Simulation summary

* Pt2As2O (space group Cm): r2SCAN meta-GGA heat of formation -0.56 eV per atom
* TmPd6Bi (space group P4/mmm), (1 1 3) surface: r2SCAN meta-GGA surface formation energy 1.34 J m⁻²
* ordered LaZr0.125Ti0.875SbO6 (space group P312), (10-11) surface: r2SCAN meta-GGA surface formation energy 0.98 J m⁻²
* KMgP (space group P4/nmm): evGW0 from r2SCAN evGW0 direct band gap 3.19 eV